Calculated properties

| crystal | space group | experiment | functional | result |
|---|---|---|---|---|
| K₃Np₂TiS₆ | No. 12 | - | r2SCAN | magnitude of m_s(Np) with SOC 3.45 μB; magnitude of m_s(Ti) with SOC 0.96 μB; total spin magnetic moment with spin-orbit coupling 8.74 μB per formula unit |
| Y5MgRh6 | Immm | - | r2SCAN | formation energy -0.82 eV per atom |
| Y₂Pd₂Pt₄B | No. 139 | - | r2SCAN | worst-axis resistivity scaling figure of merit ρ_0 × λ 20.7 ×10⁻¹⁶ Ω m² |
| RbKHfS₃ | No. 15 | - | r2SCAN+rVV10 | atomization energy per atom with SOC 4.58 eV per atom |
| Ta₅W₄Al | No. 123 | - | r2SCAN | elastic stiffness C11 351 GPa; elastic stiffness C12 185 GPa; elastic stiffness C13 163 GPa; elastic stiffness C33 371 GPa; elastic stiffness C44 75.6 GPa; elastic stiffness C66 84.4 GPa |
| apatite-type Ba₅Os₃O₁₅Cl | - | density = 6.29 g/cm³ (apatite) | r2SCAN | formation energy relative to the convex hull 0.0 meV atom⁻¹; cohesive energy of the solid 5.42 eV per atom; ρ 6.24 g cm⁻³; formation energy with SOC -2.155 eV per atom |
| CuFeCr₂O₇ | No. 1 | - | r2SCAN+U | mean Bader charge on copper atoms 1.25 e; mean Bader charge on iron atoms 1.96 e; mean Bader charge on chromium atoms 2.10 e; mean Bader charge on oxygen atoms -1.06 e |
| LiAlSeS | No. 9 | - | r2SCAN | average atomic basin volume of lithium from Bader analysis 3.8 Å³; average atomic basin volume of aluminum from Bader analysis 5.7 Å³; average atomic basin volume of selenium from Bader analysis 40.1 Å³; average atomic basin volume of sulfur from Bader analysis 36.2 Å³ |